Simulation summary

Q: What does r²SCAN give for the (015) surface of intermetallic Ni₂Pd (#71)?
A: The E_vac − EF is 4.54 eV.

Task: estimate the r2SCANh result for wurtz-stannite Cu₂CdSiSe₄.
Answer: formation energy from the elements -0.53 eV atom⁻¹

Q: What does HSE give for CdZnS₂ (cadmium zinc sulfide) (#115)?
A: The computed energy gap is 2.58 eV.

Task: estimate the ensemble Monte Carlo (on r2SCAN's valleys corrected by HSE06, with an input set by hand) result for CdAs₂ (cadmium diarsenide) (#98) (bands: hse06, direction: fastest, kelvin: 300, field: 100, length: 50, mass: 0.24) (remark: with an input chosen by hand).
Answer: peak drift velocity vp of electrons 0.44 10⁷ cm/s, applied field needed to bring electrons to 90% of their highest drift velocity 32 kV/cm, electron peak-velocity field 47 kV/cm, electron drift velocity reduction from E_peak to 2E_peak 27 %, electron vd (100 kV/cm) 0.31 10⁷ cm/s and average carrier energy for electrons under a 100 kV/cm applied field 0.443 eV

Q: What does PBE0 give for scheelite hafnium germanate?
A: The computed direct band gap is 7.16 eV, the computed Eg (with SOC) is 6.98 eV, the crystallographic density Dx is 8.46 g/cm³ and the decomposition energy (negative if stable) is -20 meV/atom.

Task: estimate the r²SCAN result for the (110) surface of Sm₂CdSb₄ (samarium cadmium antimonide) (#115).
Answer: E_vac − EF 4.52 eV

Task: estimate the r2SCAN+rVV10 result for the (103) surface of In5Bi2Te (I4/mcm).
Answer: E_surf 0.48 J/m2

Q: What does Boltzmann equation in r2SCAN give for Al₂CS (#122)?
A: The fraction of the phonon thermal conductivity carried by interband tunneling at room temperature (r2SCAN BTE) is 0.40 %, the lattice thermal conductivity anisotropy ratio κ_max/κ_min at room temperature (BTE, r2SCAN) is 1.12, the lattice contribution to the thermal conductivity along the least conducting axis at room temperature, calculated by solving the BTE with the r²SCAN functional is 62.12 W/m·K, the ⟨Γ/ω⟩ (phonon BTE, r2SCAN, 300 K) is 0.29 %, the Tr(κL)/3 at room temperature from DFT (r2SCAN) and the Boltzmann transport equation is 64.55 W/m·K and the direction-averaged κL (r2SCAN, 300 K, 20 nm grains) is 11.7 W/m·K.

Task: estimate the r²SCAN result for ScFe₆Ge₄ (scandium iron germanide) (#166).
Answer: crystallographic density Dx 7.44 g/cm³, decomposition energy (negative if stable) -5 meV/atom, cohesive energy (E_coh) 4.55 eV atom⁻¹ and total density of states (TDOS) at EF 0.26 per eV per atom

Task: estimate the HSEsol result for Tl2CdGeTe4 (I-42m).
Answer: formation energy from the elements -0.31 eV atom⁻¹

Task: estimate the r2SCAN+rVV10 result for W7MoSe16 (P-6m2).
Answer: r2SCAN BTE mean free path Λ50 at 50% thermal conductivity accumulation at room temperature 180.9 nm, average LTC at room temperature excluding isotope scattering, from r2SCAN Boltzmann transport calculations 34.14 W/m·K and Γ_4ph/Γ_total of heat-carrying phonons at room temperature (r2SCAN, BTE) 2.0 %

Task: estimate the PBEsol, with HSE06's band energies result for β-gallium mononitride (carriers: electrons).
Answer: mobility of electrons along the most favourable axis, calculated with full matrix elements 2200 cm2/V·s, weighted electron mobility μ(m*_DOS/me)^(3/2) 190 cm2/V·s, electron momentum relaxation time 250 fs, n-type Seebeck coefficient magnitude predicted by that model for 10¹⁸ carriers/cm³ 250 μV/K, relative contribution of acoustic phonons to the resistivity for conduction electrons, to the nearest 5 per cent 10 % and conduction-band density-of-states mass from the HSE06 band structure 0.19 m_e